formula & system & theory & remark & Gibbs free energy of activation ΔG‡ at 25 °C for the greatest climb from the reactants or any previously reached minimum [kJ/mol] & log10(k_Eyring/s⁻¹) per bond at 25 °C with 1 mol/L pre-associated etchant \\
\hline
Al–As bond cleavage in AlCl₂(H₂O)-AsH₂ (a cluster model of AlAs) by HBr in aqueous solution & 3 additional explicit water molecules, 1 M preassociated etchant, direct pathway without adduct formation & ωB97M-V/SMD//B3LYP-D4 & this method missed its lab check; another path, with a much lower barrier, may be taken instead; the metal has fewer neighbors than in many solids, so may react far more easily than its film; the metal may hold too few waters; ωB97M-V's barriers on metals are below measured ones & 34.5 & 6.8 \\